When the V_N–Cl complex in tungsten mononitride [#221] (Cl coordinated by 4 W and 8 N) is calculated with r²SCAN, the minimum Cl-W distance is 2.32 Å, the minimum Cl-N distance is 2.90 Å and the Cl–vacancy distance (vacancy on the nearest ideal N site) is 0.00 Å.